Q: What does LAK give for In3PSb2 [P4/mmm, No. 123]?
A: The density of states within about 0.2 eV of the Fermi level is 0.488 states/eV per atom.

Task: estimate the optB88-vdW result for In [I4/mmm, No. 139].
Answer: density of states within about 0.2 eV of the Fermi level 0.476 states/eV per atom, mean Fermi velocity 13.63 10⁵ m/s, shear modulus (Hill average) 2.94 GPa, Young's modulus (Hill average) 8.55 GPa, elastic constant C11 33.46 GPa and elastic constant C12 32.55 GPa
Measurements on it find a shear modulus of 3.73 GPa (face-centred tetragonal), a Young's modulus of 11 GPa (face-centered tetragonal, 298 K), a C11 of 45.2 GPa (tetragonal, single crystal) and a C12 of 40.06 GPa (bct, single crystal, 300 K).

Q: What does r2SCAN give for BiVO3 [R3c]?
A: The density of states within about 0.2 eV of the Fermi level is 0.589 states/eV per atom, the spin polarisation near the Fermi level is 100 % and the largest spin moment on one atom is 1.872 μB.

Task: estimate the r2SCAN-L result for Cu2BaSb2 [P4/nmm, No. 129].
Answer: density of states within about 0.2 eV of the Fermi level 0.365 states/eV per atom